First-principles data

Within r2SCAN+rVV10, the reaction O-SiH(NMe2)2* + N2O → O-Si(NMe2)2(OH)* + N2 (oxidant's insertion; following O-H* + SiH(NMe2)3 → O-SiH(NMe2)2* + HNMe2; the grafted Si is bonded to one O of the surface) on α-cristobalite SiO<sub>2</sub>(101) with 4.9 Q3 silanols (single Si-OH) per nm² (surface cell area 1.63 nm²) is found to have a TS distance between the Si and O atoms that become bonded of 2.72 Å, a TS distance between the H and O atoms that become bonded of 1.42 Å, a d(Si–H) at the TS (bond cleaved) of 1.58 Å, a d(O–N) at the TS (bond cleaved) of 1.52 Å and a lower bound on ν<sub>imag</sub> at the transition state of 957 cm^-1.